Computed values

## ZnCdSb2P2 in P1
HSE06 hybrid DFT results
remark: doubtful: it includes the strain energy of another functional's geometry
energy relative to the composition-weighted average of CdSbP and ZnSbP in their C2 forms: 7.707 meV per atom